Formula  Space group  System  Method  Surface energy per unit area [J/m^2]
MoRu2Co  P-6m2  (11-20) surface, 8.1 Å film  r²SCAN  2.53